Simulation summary

perovskite KCoF3 (Pm-3m) by r2SCAN+U (remark: the highest polar mode's) → TO phonon frequency at Γ 217 cm⁻¹